Formula & Symmetry & Theory & Remark & E_f [eV/atom] & experiment \\
\hline
MgCdSn2Bi4 & I-4 & r2SCAN meta-GGA & - & 0.0 & - \\
Ta2V3Mo & R-3m & SevenNet-0 (machine-learned potential) & - & -0.1 & - \\
Fr3LuF6 & I4/m & DFT (PBEsol) & - & -3.2 & - \\
aluminium monoxycarbide & I-42d & WC & - & -1.3 & - \\
Ti2Pd3Ag & P4mm & DFT (PBEsol) & - & -0.5 & - \\
RbKCdS2 & I-4m2 & r2SCAN meta-GGA & - & -0.9 & - \\
CaMgGe & P4/nmm & HSE06 hybrid DFT & - & -0.6 & - \\
Cd3Al2Se6 & R3 & DFT-LDA & doubtful: it includes the strain energy of another functional's geometry & -0.6 & - \\
LaY2Cd & P4/mmm & r2SCAN+D3(BJ)-ATM & - & -0.2 & - \\
CaIrSn3 & I4mm & PET-OMat-S (machine-learned potential) & - & -0.4 & - \\
Cd2SSe & I-42d & HSE06 hybrid DFT & doubtful: it includes the strain energy of another functional's geometry & -0.7 & - \\
Cs3Li3As2 & R-3m & SCAN+rVV10 & - & -0.6 & - \\
Ga2Al5P7 & Imm2 & r2SCAN+D4 & doubtful: it includes the strain energy of another functional's geometry & -0.7 & - \\
CdSnBi2 & I-42d & r2SCAN meta-GGA & - & 0.0 & - \\
Ag2ZnPbSe4 & I-4 & r2SCAN meta-GGA & - & -0.4 & - \\
indium antimonate & C2/m & SevenNet-l3i5 (machine-learned potential) & - & -1.4 & - \\
TiCuAg & P63/mmc & r2SCAN meta-GGA & - & 0.0 & - \\
LiSi2Sb3 & Imm2 & r2SCAN-L & - & 0.0 & - \\
LaNi2B2 & C2/c & r2SCAN+rVV10 & - & -0.5 & - \\
Sc3PdGa3Ge2 & P-62m & DFT-LDA & - & -0.8 & - \\
BaPtIrGe2 & I-4m2 & PET-OMAD-S (machine-learned potential) & - & -0.7 & - \\
B1 strontia & - & WC & - & -3.0 & formation enthalpy = -604 kJ/mol (cubic) \\
SbFeO3 & Pm & RPA@r2SCAN & not the ground state & -1.4 & - \\
Sb2Se3S & Cm & HSE06+D3(BJ) & - & -0.2 & - \\
Ta2MoWS8 & P1 & optB88-vdW & doubtful: it includes the strain energy of another functional's geometry & -1.1 & - \\
NbCo3Al2 & P4/mmm & DFT (PBEsol) & - & -0.5 & - \\
Ti2Ru3PtAl2 & I-4m2 & r2SCAN meta-GGA & - & -1.0 & - \\
Cd2Hg2SeTe3 & Pmm2 & DFT (PBEsol) & - & -0.3 & - \\
CaAuZn2Si & I4mm & rMS-RPBEl & - & -0.4 & - \\
La3Au3Bi2SbH3 & R3 & vdW-DF2 & - & -0.6 & - \\
TcPd2PtO6 & Cmmm & r2SCAN meta-GGA & - & -0.7 & - \\
Cd4SSeTe2 & Cm & SevenNet-0 (machine-learned potential) & - & -0.5 & - \\